## La6Al2GeS14 (space group P3)
DFT-r2SCAN results
highest polar longitudinal optical phonon frequency: 495 cm⁻¹

## yttrium scandate (YScO₃) (space group Ibca)
DFT-r2SCAN results
position of the strongest infrared absorption band: 405 cm⁻¹
intensity of the strongest IR band: 676 km/mol
infrared intensity sum: 4806 km/mol
highest polar longitudinal optical phonon frequency: 679 cm⁻¹

## scandium phosphate (ScPO₄) (space group P6₃mc)
DFT-r2SCAN results
average self-force constant of Sc: 369 N/m
average self-force constant of P: 1034 N/m
average self-force constant of O: 354 N/m

## V₃O₆(AsO₄) (space group P4̄m2)
r²SCAN+rVV10 results
remark: has imaginary modes
most negative phonon frequency: -66 cm⁻¹
ω_max: 1084 cm⁻¹
highest LO phonon frequency at Γ: 1062 cm⁻¹

## Cs2Zn3O4 (space group Ibam)
DFT-r2SCAN results
cV(298 K): 0.370 J/g·K

## As₂Se₂S (space group C2/m), electron carriers
HSE06 with spin–orbit coupling results
peak thermoelectric power factor per relaxation time at room temperature for a thermopower magnitude of 100 μV/K or more: 5.4 ×10¹⁰ W/(m K² s)

## BaPdSi (space group P213)
DFT-r2SCAN results
rate of change of the top mode's frequency with pressure: 8.2 cm-1/GPa
γi of the highest-frequency mode: 1.76
lowest mode Grüneisen constant from 50 cm-1 upwards: 0.76
K: 68 GPa

## AgZnInF₆ (space group P3̄1c), electron carriers
r²SCAN with spin–orbit coupling results
S (300 K, doping 1e+18 cm⁻³): -403 μV/K
S (300 K, doping 1e+19 cm⁻³): -210 μV/K
S (300 K, doping 1e+20 cm⁻³): -66 μV/K